Computed values

r2SCAN meta-GGA run on RbTmO2 in R-3m, at 300 K finished: frequency at which the normalised accumulated lattice thermal conductivity reaches 50% = 87 cm⁻¹, frequency at which the normalised accumulated lattice thermal conductivity reaches 90% = 156 cm⁻¹